crystal	space group	functional	result
Cu₂ZnGeSeSTe₂	Cm	PBEsol	calculated energy band gap 0.0 eV
ordered K₀.₅Na₀.₅InBr₂	P2/m	HSE06	maximum phonon frequency at Γ (simulation cell) 133.6 cm⁻¹